optB88-vdW//rev-vdW-DF2 run on reaction RuCp2* → Ru(Cp)* + (Cp)* on Al-terminated RuAl(100) precovered with 16.1 H per nm², lateral cell area: 1.61 nm² (remark: the same calculation in rev-vdW-DF2 missed its lab check on clean surfaces' barriers; the saddle is mainly another motion than the bond's breaking) finished: activation energy from the adsorbed reactant = 1.32 eV
r²SCAN on HSE06 geometries run on monoclinic zirconium oxide, Hg_Zr center, charge -1, spin 1/2, about C1 symmetry, nucleus: O with 2 Zr at 2.01 to 2.10 Å and 1 Hg at 2.12 Å, 2.69 Å from the atom with the most spin (remark: this charge is never the stable one) finished: quadrupolar coupling constant χ of oxygen-17 = -5.31 MHz, ∫(ρ↑ − ρ↓) dV over the atom's Voronoi cell = 0.190 electrons
DD-PBE0 on HSE06 geometries run on ordered Hf0.5Zr0.5O2 (space group Pc), (Ga_Hf + Y_Hf) complex, polar orthorhombic phase, Hf and Zr in alternate (001) planes, charge -1, spin 1/2, about C1 symmetry, nucleus: Hf with 7 O at 2.05 to 2.24 Å, 3.64 Å from the atom with the most spin (remark: a lower, rearranged state exists) finished: ∫(ρ↑ − ρ↓) dV over the atom's Voronoi cell = -0.002 electrons
HSE run on Ga dangling bond with three N back-bonds and added CH3 near the Si3N4 interface on the polar faces of GaN, 0.6 Å into the GaN from its (0001) gallium-face interface with Si3N4 (interface 1) (remark: one site in one model; the site was built around H, so may be tight; a lower structure may be missing; its depth differs with its charge; not checked against measurements) finished: binding energy (positive if bound) relative to a free CH3 radical, charge 0 before and after = 1.51 eV, energy to remove the bound CH3 as a free radical, with EF at mid-gap of GaN = 0.46 eV
LAK on r²SCAN geometries run on amorphous Ga-Zn oxide (Ga:Zn = 1:1), Zn atom (bonded to 4 O; 1.91 Å from the defect) at an O vacancy (charge +2; the missing O was bonded to 1 Ga and 2 Zn; nearest metals Zn at 1.9 Å, Ga at 2.4 Å, Zn at 2.4 Å, Ga at 2.7 Å and Zn at 2.8 Å) (remark: such values missed their lab check; a learned potential made the glass; the sign means little, as η is near 1) finished: C_Q(⁶⁷Zn) = 15.9 MHz
r²SCAN+rVV10 run on β-Si3N4(0001) with 6.0 NH2 and 6.0 NH per nm², reaction N-Al(NH2)(OiPr)* + NH3 → N-Al(NH2)2* + iPrOH (co-reactant's ligand exchange; following N-H* + AlMe2(OiPr) → N-AlMe(OiPr)* + CH4 and then N-AlMe(OiPr)* + NH3 → N-Al(NH2)(OiPr)* + CH4; the grafted Al is bonded to one N and two NH2 of the surface), 1.50 nm² cell finished: newly formed Al–N bond distance in the final state = 1.87 Å
LAK + Landauer transport run on O at the grain boundary of a Σ3 (112)[1-10] symmetric tilt bicrystal of fcc Ir, interstitial segregant, 5.52 atoms/nm² of boundary (remark: the same calculation in r2SCAN missed its lab check on pure metals' clean boundaries; may not be converged) finished: segregation-induced change in GB specific resistance = 0.124 fΩ m², area-specific resistance = 0.727 fΩ m², mean electron reflection probability = 58.9 %, area-normalised Landauer conductance, G/A = 0.8096 ×10¹⁵ S/m²
r²SCAN run on amorphous oxide of In and Ga in the atomic ratio 1:5, Ga atom (bonded to 6 O; to 5 O without the defect; 2.57 Å from the defect) at an O vacancy (charge +2; the missing O was bonded to 1 In and 2 Ga; nearest metals In at 1.9 Å, Ga at 2.0 Å, Ga at 2.6 Å, Ga at 2.7 Å and In at 3.3 Å) (remark: not checked against measurements; a learned potential made the glass; includes a lasting rearrangement of the glass; without the cell's charged background, about 0.2 eV higher per unit of positive charge; with the core hole its sign may differ) finished: initial-state ΔBE(Ga 1s) vs. the Ga mean in the defect-free film = 0.16 eV, Ga 1s binding energy shift without final-state effects, relative to the same atom in the absence of the defect = 0.02 eV
r²SCAN run on a Si vacancy with added H near the interface of HfO2/SiO2 on Si0.75Ge0.25(001) strained to Si, 3.1 Å into the Si0.75Ge0.25 from interface 1, the upper (001) face of Si0.75Ge0.25 against SiO2 (remark: one site in one model; a nearby site is lower; a lower state of another sort isn't counted; not checked against measurements) finished: H binding energy at fixed charge state q = -1 (free-atom reference, positive = bound) = 3.24 eV
r²SCAN+rVV10 run on hydroxylated (-111) face of monoclinic-phase HfO2 with singly coordinated OH at 2.3 nm⁻² and bridging OH at 2.3 nm⁻², band of the bend of OH bonded to Hf (one mode per cell) at the reacting site before the step O-H* + TaCl5 → O-TaCl4* + HCl, A_cell = 1.3 nm² (remark: such values missed their lab check in r2SCAN+rVV10) finished: harmonic vibrational frequency = 693 cm⁻¹
HSE06 ΔSCF on r²SCAN geometries run on amorphous In-Ga-Zn-O (In:Ga:Zn = 3:2:1), O atom (neighbours Ga at 1.92 Å (which has 5 O), In at 2.06 Å (5 O), In at 2.12 Å (5 O); 2.67 Å from the defect) at interstitial H (charge -1; as H on metal; nearest metals Zn at 1.7 Å, In at 1.8 Å, In at 2.6 Å, In at 3.3 Å and Ga at 3.7 Å) (remark: not checked against measurements; a learned potential made the glass; usually not the lowest form at this charge; without the cell's charged background, about 0.2 eV higher per unit of positive charge) finished: O 1s core-level binding energy shift relative to the O average in the defect-free film = -0.54 eV
PBEsol ΔSCF on r²SCAN+rVV10 geometries run on TiO2(001) (anatase, hydroxylated, terminal OH at 4.7 nm⁻²), S atom (in CH3O3S; bonded to 3 O and C) of the adsorbed product of the step OH* + MeSO3H → O3SMe* + H2O, adsorbed at a surface density of 0.78 × 10¹⁴ per cm² (remark: not checked against measurements; the real surface's full reconstruction is left out; the product may have lower forms) finished: ΔBE(S 2p3/2) vs. S bonded to 3 O and C in CH3SO3H(g) = -0.86 eV
HSE run on V_O near the interfaces of SiO2 on polar-terminated Al0.25Ga0.75N, 1.0 Å into amorphous SiO2 from interface 1 (metal-polar Al0.25Ga0.75N(0001)/SiO2), site bonded to 1 Al and 1 Si (remark: one site in one model; one charge is only metastable; this method missed its lab check) finished: 0/-2 CTL relative to the Al0.25Ga0.75N VBM = 3.97 eV, depth of the (0/-2) level below the Al0.25Ga0.75N conduction band minimum = -0.25 eV, 0/-2 trap level above the valence band edge of amorphous SiO2 = 4.97 eV, (0/-2) charge transition level below the CBM of amorphous SiO2 = 2.51 eV
r²SCAN run on 2H-molybdenum(IV) sulfide (space group P63/mmc), (Se_S + H_i) complex, 2H polytype, experimental lattice constants, charge state -1 finished: mean Bader charge on 2 S atoms at 2.5 Å from the defect centre = -0.64 e, mean Bader charge on 2 S atoms at 2.6 Å from the defect centre = -0.64 e, Bader charge on a single S atom at 2.9 Å from the defect centre = -0.43 e, mean Bader charge on 2 Mo atoms at 3.1 Å from the defect centre = 1.19 e, mean Bader charge on 2 S atoms at 3.6 Å from the defect centre = -0.63 e, Bader charge on a single Mo atom at 4.0 Å from the defect centre = 1.19 e
transition-state theory with Eckart tunneling on PW6B95-D3(BJ)//ωB97X-D3(BJ) run on gas-phase insertion reaction of SiF2 with Sn(CH3)4 giving Sn(SiF2CH3)(CH3)3 (remark: the same calculation in ωB97M-V missed its lab check on rates; may be far slower at low pressure) finished: base-10 logarithm of the limiting high-pressure rate constant k∞ in cm³ molecule⁻¹ s⁻¹ at 100 °C = -24.3, base-10 logarithm of the limiting high-pressure rate constant k∞ in cm³ molecule⁻¹ s⁻¹ at 200 °C = -22.2, base-10 logarithm of the limiting high-pressure rate constant k∞ in cm³ molecule⁻¹ s⁻¹ at 300 °C = -20.7, base-10 logarithm of the limiting high-pressure rate constant k∞ in cm³ molecule⁻¹ s⁻¹ at 400 °C = -19.7
r²SCAN+rVV10 on rev-vdW-DF2 geometries run on bare wurtzite ZnO(10-10), ordered monolayer of the phosphonic acid C11H25O3P (R-PO(OH)2 → RPO3H* + H*, R = undecyl, H* on a surface anion) (remark: this kind of calculation missed its lab check; at one density or more, a proton has passed between the heads, so the equation gives their average form; at one density or more, protons moved, so the layer isn't quite the equation's product) finished: surface coverage that minimizes the energy per molecule (out of 2.39, 2.98 and 3.98) = 2.39 molecules/nm²
DD-r²SCAN run on zinc-blende gallium monophosphide, Sb_Ga center, spin magnetic moments of 0 and 1 μB in charge states 0 and -1, respectively (remark: such values missed their lab check) finished: Franck-Condon photoionization energy for electron release from charge -1 = 0.51 eV, vertical PL energy, valence band hole captured by the defect at q = -1 = 1.84 eV
HISS run on A-lanthanum(III) oxide, Ge_La center, spin magnetic moments of 0 and 1 μB in charge states +1 and 0, respectively (remark: one charge is never the lowest (negative U); from an extrapolated curve; such values missed their lab check) finished: reorganization energy in charge state 0, from the optimized geometry of charge state +1 = 2.02 eV, Huang–Rhys factor S for relaxation in charge state 0 from the geometry of charge state +1 = 58
r²SCAN run on As at the Σ11 (332)[1-10] symmetric tilt grain boundary in bcc Mo, solute on the Mo site 1.9 Å away from the interface plane, boundary area of 0.93 nm² per solute atom (remark: this method missed its lab check) finished: segregation energy relative to a substitutional site in bulk Mo (negative = favorable segregation) = -0.86 eV
r²SCAN ΔSCF on r²SCAN+rVV10 geometries run on clean (111) surface of gold, Al atom (in C2H6Al; bonded to 2 C, and to 2 Au of the surface) of the adsorbed product of the step AlMe3 → AlMe2* + Me*, adsorbed at a surface density of 0.86 × 10¹⁴ per cm² (remark: its lab check passed, but had no case like this; the real surface's full reconstruction is left out; its calibration, in a metal, may not carry over; the product may have lower forms) finished: binding energy of the Al 2p3/2 photoemission line (zero at the Fermi level, calibrated using one measured line) = 72.40 eV
optB88-vdW//rev-vdW-DF2 run on Si2H6 adsorbate on the Si-terminated (111) surface of CoSi2 precovered with 3.4 C₂H₅C₅H₄ per nm², lateral cell area: 1.49 nm² (remark: the same calculation in rev-vdW-DF2 missed its lab check on clean surfaces; the layer has a lower arrangement that the search missed) finished: adsorption energy (negative values indicate binding) = -0.51 eV
HSE06 on r²SCAN geometries run on amorphous In-Ga-Zn-O (In:Ga:Zn = 1:3:6), O atom (bonded to 1 In and 3 Zn; 2.99 Å from the defect) at an O vacancy with one H 4.2 Å away (charge -1; as H on metal; the missing O was bonded to 1 Ga and 3 Zn; the metals nearest to the vacant site are Zn at 1.4 Å, Zn at 1.4 Å, Zn at 1.6 Å, Zn at 3.4 Å and Zn at 3.4 Å) (remark: such values missed their lab check; a learned potential made the glass; metals trap two of the electrons, and in HSE06 such forms are almost never as stable as charge +1; the sign means little, as η is near 1) finished: nuclear quadrupole coupling constant C_Q of ¹⁷O = -2.14 MHz
LAK on r²SCAN geometries run on amorphous oxide of In and Ga in the atomic ratio 1:1, Ga atom (bonded to 4 O; 3.95 Å from the defect) at an O vacancy holding one H (charge -1; as H on metal; the missing O was bonded to 2 In and 1 Ga; nearest metals Ga at 1.9 Å, In at 2.3 Å, In at 2.5 Å, In at 3.6 Å and Ga at 3.7 Å) (remark: such values missed their lab check; a learned potential made the glass; it may ionize in a larger cell; metals trap two of the electrons, and in HSE06 such forms are almost never as stable as charge +1) finished: ⁷¹Ga quadrupole coupling constant (C_Q) = -20.7 MHz
HSE run on low quartz (silicon(IV) oxide), (Mg_Si + Sn_Si) complex, lowest-energy configuration for each charge state (remark: not checked against measurements) finished: relaxation volume ΔV_rel of the -2 charge state, Fermi energy at the valence band edge = 27.4 Å^3, V_rel (q = -2, EF = CBM) = -6.3 Å^3, formation energy shift per percent of tensile biaxial (001) strain, q = -2, at EF = EV = -130 meV/%, strain sensitivity of the defect formation energy under [100] uniaxial tensile stress, signed minimum over orientations (q = -2, Fermi level at VBM) = -94 meV/%, strain coefficient of the formation energy (tension positive) for uniaxial loading along [100] with free lateral relaxation, most positive over orientations, charge -2, Fermi level at EV = -43 meV/%